* Pt₄PdSb (P-1): r2SCAN magnitude of the Sb quadrupole coupling constant 141 MHz, highest ν_NQR(Sb) 40.6 MHz
* Al₂InRbI₈ (P-3): r2SCAN+rVV10 magnitude of the In quadrupole coupling constant 36.3 MHz, highest ν_NQR(In) 6.05 MHz, electric field gradient Vzz at Al -0.172 ×10²¹ V/m², EFG asymmetry parameter η at the Al site 0.00, magnitude of the Al quadrupole coupling constant 0.609 MHz, highest ν_NQR(Al) 0.183 MHz
* Ta₂CaLi₂O₇ (Cmcm): r2SCAN magnitude of the Ca quadrupole coupling constant 3.00 MHz, highest ν_NQR(Ca) 0.632 MHz, electric field gradient Vzz at Ta -15.5 ×10²¹ V/m², EFG asymmetry parameter η at the Ta site 0.24, magnitude of the Ta quadrupole coupling constant 1188 MHz, highest ν_NQR(Ta) 253 MHz
* FeLa₂LiO₆ (R-3): r2SCAN+U magnitude of the La quadrupole coupling constant 21.6 MHz, highest ν_NQR(La) 4.63 MHz, electric field gradient Vzz at Fe 0.23 ×10²¹ V/m², EFG asymmetry parameter η at the Fe site 0.21, electric field gradient Vzz at O 8.10 ×10²¹ V/m², EFG asymmetry parameter η at the O site 0.12
* InCu₂Ba₂ (Cmmm): r2SCAN magnitude of the Cu quadrupole coupling constant 29.0 MHz, highest ν_NQR(Cu) 14.5 MHz, electric field gradient Vzz at In -3.82 ×10²¹ V/m², EFG asymmetry parameter η at the In site 0.63, magnitude of the In quadrupole coupling constant 71.3 MHz, highest ν_NQR(In) 11.5 MHz
* AlGa₈Sc₂ (P4/mmm): r2SCAN magnitude of the Al quadrupole coupling constant 2.42 MHz, highest ν_NQR(Al) 0.725 MHz
* HfTi2Si2 (P4/mbm): r2SCAN magnitude of the Ti quadrupole coupling constant 3.57 MHz, highest ν_NQR(Ti) 0.754 MHz, electric field gradient Vzz at Si -2.13 ×10²¹ V/m², EFG asymmetry parameter η at the Si site 0.07
* CuHf₂N (Cmcm): r2SCAN magnitude of the N quadrupole coupling constant 0.487 MHz, highest ν_NQR(N) 0.440 MHz
* Ba2LaF6 (Immm): r2SCAN magnitude of the La quadrupole coupling constant 13.7 MHz, highest ν_NQR(La) 2.91 MHz
* CaTlNaBr₆ (P-31c): r2SCAN+rVV10 magnitude of the Br quadrupole coupling constant 201 MHz, highest ν_NQR(Br) 106 MHz
* Bi₂CrTi₆ (P-62m): r2SCAN magnitude of the Bi quadrupole coupling constant 185 MHz, highest ν_NQR(Bi) 30.7 MHz
* PdZnSrF₆ (P312): r2SCAN magnitude of the Zn quadrupole coupling constant 1.73 MHz, highest ν_NQR(Zn) 0.519 MHz, electric field gradient Vzz at F -6.78 ×10²¹ V/m², EFG asymmetry parameter η at the F site 0.52
* MoGd₂O₆ (I4₁/acd): r2SCAN magnitude of the Mo quadrupole coupling constant 6.30 MHz, highest ν_NQR(Mo) 1.89 MHz
* Ga₂Nb₃Ti (Cmmm): r2SCAN magnitude of the Ga quadrupole coupling constant 18.3 MHz, highest ν_NQR(Ga) 9.91 MHz
* Ru₃MgLa₂Sr₂O₁₂ (P2₁/c): r2SCAN magnitude of the La quadrupole coupling constant 59.4 MHz, highest ν_NQR(La) 11.9 MHz, electric field gradient Vzz at Mg 2.13 ×10²¹ V/m², EFG asymmetry parameter η at the Mg site 0.10, magnitude of the Mg quadrupole coupling constant 10.3 MHz, highest ν_NQR(Mg) 3.07 MHz
* Bi₂MoS (C2/m): r2SCAN+rVV10 magnitude of the S quadrupole coupling constant 5.64 MHz, highest ν_NQR(S) 2.82 MHz